Computed values

Formula, Case, Functional, Remark, Result
amorphous InGaZnO4 (cooled at 270 K/ps), "O atom (bonded to 2 In and 2 Ga; 3.11 Å from the defect) at an O vacancy (charge +2; the missing O was bonded to 1 In, 1 Ga and 2 Zn; nearest metals Zn at 1.6 Å, In at 2.3 Å, Zn at 2.3 Å, Ga at 2.7 Å and In at 3.4 Å)", LAK on r2SCAN geometries, "such values missed their lab check; a learned potential made the glass; the sign means little, as η is near 1", C_Q(¹⁷O) 1.75 MHz
non-crystalline In–Ga–Zn oxide with [In]:[Ga]:[Zn] = 2:2:1, "O atom (bonded to 1 In, 2 Ga and 1 Zn at 1.90 to 2.19 Å), non-defective cell, melt-quench realization 2", r2SCAN, such values missed their lab check; a learned potential made the glass, C_Q(¹⁷O) -3.59 MHz; electric field gradient asymmetry parameter 0.50
amorphous indium-zinc oxide (1:1 In:Zn), "O atom (bonded to 2 In and 2 Zn at 1.95 to 2.23 Å), non-defective cell, melt-quench realization 3", r2SCAN, such values missed their lab check; a learned potential made the glass, C_Q(¹⁷O) -2.33 MHz; electric field gradient asymmetry parameter 0.74
non-crystalline In–Ga–Zn oxide with [In]:[Ga]:[Zn] = 1:2:1, "O atom (bonded to 1 Ga and 2 Zn at 1.87 to 1.94 Å), non-defective cell, melt-quench realization 4", LAK on r2SCAN geometries, such values missed their lab check; a learned potential made the glass, C_Q(¹⁷O) 3.13 MHz
amorphous In-Ga-Zn oxide (In:Ga:Zn = 4:2:3), "O atom (bonded to 2 In and 2 Zn at 1.97 to 2.18 Å), defect-free, quenched sample 6", HSE06 on r2SCAN geometries, such values missed their lab check; a learned potential made the glass, C_Q(¹⁷O) 2.47 MHz
non-crystalline In–Ga–Zn oxide with [In]:[Ga]:[Zn] = 5:1:3, "O atom (bonded to 4 In; 2.50 Å from the defect) at interstitial H (charge -1; as H on metal; nearest metals In at 2.0 Å, In at 2.1 Å, In at 2.3 Å, Zn at 2.8 Å and Ga at 3.4 Å)", LAK on r2SCAN geometries, such values missed their lab check; a learned potential made the glass; usually not the lowest form at this charge, C_Q(¹⁷O) -2.03 MHz
amorphous In-Ga-Zn oxide (In:Ga:Zn = 3:1:2), "O atom (bonded to 1 In, 1 Ga and 1 Zn; 2.85 Å from the defect) at an O vacancy holding one H (charge -1; as H on metal; the missing O was bonded to 2 In and 1 Ga; nearest metals Ga at 1.8 Å, In at 2.2 Å, In at 2.4 Å, Ga at 3.4 Å and Zn at 3.5 Å)", LAK on r2SCAN geometries, "such values missed their lab check; a learned potential made the glass; it may ionize in a larger cell; metals trap two of the electrons, and in HSE06 such forms are almost never as stable as charge +1", C_Q(¹⁷O) 4.81 MHz
non-crystalline In–Ga–Zn oxide with [In]:[Ga]:[Zn] = 1:1:2, "O atom (bonded to 2 In and 1 Ga at 1.82 to 2.09 Å), non-defective cell, melt-quench realization 5", r2SCAN, such values missed their lab check; a learned potential made the glass, C_Q(¹⁷O) 5.40 MHz; electric field gradient asymmetry parameter 0.56
amorphous indium-zinc oxide (1:5 In:Zn), "O atom (bonded to 4 Zn; 2.89 Å from the defect) at interstitial H (charge +1; as a hydroxyl; nearest metals Zn at 2.4 Å, Zn at 2.5 Å, Zn at 2.5 Å, Zn at 2.6 Å and Zn at 2.7 Å)", r2SCAN, such values missed their lab check; a learned potential made the glass; includes a lasting rearrangement of the glass, C_Q(¹⁷O) -2.19 MHz; electric field gradient asymmetry parameter 0.88
amorphous In-Ga-Zn oxide (In:Ga:Zn = 3:1:1), "O atom (bonded to 2 Ga and 1 Zn; to 2 In, 1 Ga and 1 Zn without the defect; 2.32 Å from the defect) at interstitial H (charge -1; as H on metal; nearest metals In at 1.9 Å, In at 1.9 Å, Ga at 2.7 Å, Zn at 3.0 Å and Zn at 3.0 Å)", LAK on r2SCAN geometries, such values missed their lab check; a learned potential made the glass; usually not the lowest form at this charge; includes a lasting rearrangement of the glass, C_Q(¹⁷O) 4.72 MHz
amorphous indium-gallium oxide (3:1 In:Ga), "O atom (bonded to 3 In and 1 Ga at 1.98 to 2.54 Å), non-defective cell, melt-quench realization 1", r2SCAN with semicore states, such values missed their lab check; a learned potential made the glass, C_Q(¹⁷O) 2.31 MHz
amorphous Ga2O3 (a-Ga2O3), "O atom (bonded to 3 Ga; 3.88 Å from the defect) at an O vacancy holding two H (charge +2; as one H on metal and a hydroxyl; the missing O was bonded to 3 Ga; nearest metals Ga at 1.8 Å, Ga at 1.9 Å, Ga at 2.4 Å, Ga at 3.1 Å and Ga at 3.5 Å)", LAK on r2SCAN geometries, such values missed their lab check; a learned potential made the glass, C_Q(¹⁷O) 5.98 MHz
amorphous indium-zinc oxide (1:3 In:Zn), "O atom (bonded to 4 Zn; 3.17 Å from the defect) at interstitial H (charge -1; as a hydroxyl; nearest metals In at 2.3 Å, Zn at 2.4 Å, Zn at 2.6 Å, In at 2.7 Å and Zn at 2.7 Å)", LAK on r2SCAN geometries, "such values missed their lab check; a learned potential made the glass; it may ionize in a larger cell; metals trap two of the electrons, and in HSE06 such forms are almost never as stable as charge +1", C_Q(¹⁷O) -1.34 MHz
amorphous gallium-zinc oxide (2:1 Ga:Zn), "O atom (bonded to 2 Ga and 1 Zn; 3.22 Å from the defect) at an O vacancy holding one H (charge -1; as H on metal; the missing O was bonded to 2 Ga and 1 Zn; nearest metals Ga at 1.3 Å, Ga at 2.0 Å, Zn at 2.1 Å, Ga at 3.1 Å and Ga at 3.3 Å)", LAK on r2SCAN geometries, "such values missed their lab check; a learned potential made the glass; metals trap two of the electrons, and in HSE06 such forms are almost never as stable as charge +1; the sign means little, as η is near 1", C_Q(¹⁷O) -4.36 MHz
non-crystalline In–Ga–Zn oxide with [In]:[Ga]:[Zn] = 5:1:6, "O atom (bonded to 3 In and 1 Zn; 3.96 Å from the defect) at an O vacancy holding two H (charge 0; as two H on metals; the missing O was bonded to 2 In and 1 Ga; nearest metals Ga at 1.8 Å, In at 2.1 Å, Zn at 3.0 Å, In at 3.2 Å and Zn at 3.4 Å)", LAK on r2SCAN geometries, such values missed their lab check; a learned potential made the glass; includes a lasting rearrangement of the glass, C_Q(¹⁷O) -2.81 MHz
non-crystalline In–Ga–Zn oxide with [In]:[Ga]:[Zn] = 1:3:2, "O atom (bonded to 1 Ga and 2 Zn; 2.89 Å from the defect) at an O vacancy (charge 0; the missing O was bonded to 2 In and 1 Ga; nearest metals Ga at 1.6 Å, In at 1.7 Å, In at 2.2 Å, Zn at 2.7 Å and Ga at 2.7 Å)", HSE06 on r2SCAN geometries, such values missed their lab check; a learned potential made the glass, C_Q(¹⁷O) 5.27 MHz
non-crystalline In–Ga–Zn oxide with [In]:[Ga]:[Zn] = 1:4:1, "O atom (bonded to 3 Ga; 3.74 Å from the defect) at interstitial H (charge +1; as a hydroxyl; nearest metals Ga at 2.3 Å, Zn at 2.5 Å, Ga at 2.5 Å, Ga at 2.5 Å and Zn at 2.8 Å)", HSE06 on r2SCAN geometries, such values missed their lab check; a learned potential made the glass, C_Q(¹⁷O) 4.30 MHz
non-crystalline In–Ga–Zn oxide with [In]:[Ga]:[Zn] = 1:1:4, "O atom (bonded to 2 Ga and 1 Zn at 1.82 to 1.92 Å), non-defective cell, melt-quench realization 2", LAK on r2SCAN geometries, such values missed their lab check; a learned potential made the glass, C_Q(¹⁷O) 4.39 MHz
amorphous gallium-zinc oxide (1:1 Ga:Zn), "O atom (bonded to 2 Ga and 1 Zn; to 1 Ga and 2 Zn without the defect; 3.46 Å from the defect) at an O vacancy (charge +2; the missing O was bonded to 1 Ga and 3 Zn; nearest metals Ga at 2.5 Å, Zn at 2.6 Å, Zn at 2.7 Å, Zn at 2.8 Å and Ga at 3.6 Å)", HSE06 on r2SCAN geometries, such values missed their lab check; a learned potential made the glass; includes a lasting rearrangement of the glass, C_Q(¹⁷O) -4.94 MHz